Compound & Case & Functional & Remark & A$_{iso}$(³¹P) [MHz] & ³¹P anisotropic hyperfine coupling constant b (A∥ = a + 2b) [MHz] \\
\hline
GaP & platinum substitutional on gallium, charge +1, spin 1, about Cs symmetry, nucleus: P with 4 Ga at 2.36 Å, 5.95 Å from the atom with the most spin, mean of 2 alike & DD-PBE0 on HSE06 geometries & the ground state is unsure; the isotropic part lacks core polarization & 22.9 & 5.08 \\
InP & indium monovacancy next to a hydrogen interstitial defect, charge -1, spin 1/2, about Cs symmetry, nucleus: P with 3 In at 2.51 to 2.53 Å, 4.04 Å from the atom with the most spin, mean of 2 alike & DD-PBE0 on HSE06 geometries & the isotropic part lacks core polarization & 58.5 & 8.80 \\